AsBaTl (space group P3m1), (11-20) surface plane, slab thickness = 9.2 Å; MGGAC; computed energy gap: 1.06 eV
In2MgRh3 (space group P-3m1), (10-10) surface plane, slab thickness = 3.9 Å; DFT-LDA; computed energy gap: 0.00 eV
Al4Rh3 (space group R-3m), (0001) surface plane, slab thickness = 13.4 Å; HSE12+SOC; computed energy gap: 0.00 eV
InAlBP3 (space group Imm2), (010) surface, 3.7 Å film; DFT (PBEsol); computed energy gap: 0.87 eV
AlGaSb2 (space group Pmn21), (100) surface plane, slab thickness = 8.7 Å; HSEsol+SOC; computed energy gap: 1.36 eV
SrIrCoO6 (space group P312), (11-20) surface, 10.1 Å film; DFT (PBEsol); computed energy gap: 0.00 eV
Rh5Ta4 (space group I4/mmm), (100) surface plane, slab thickness = 16.8 Å; HISS; computed energy gap: 0.00 eV
AsGa3In2Sb4 (space group R3m), (11-20) surface plane, slab thickness = 8.8 Å; HSE06 hybrid DFT; computed energy gap: 1.30 eV
S6Sn2Te (space group P-31m), freestanding sheet, 4 monolayers; HSE12s; computed energy gap: 1.50 eV
Mo4NbTa2Ti (space group R-3m); HSE06 hybrid DFT; computed energy gap: 0.00 eV
AlAu2Cu2Ga3Ta16 (space group I422); r2SCAN meta-GGA; computed energy gap: 0.00 eV
CuS4Se4Zr4 (space group F-43m), (001) surface plane, slab thickness = 5.2 Å; DFT (PBEsol); computed energy gap: 0.00 eV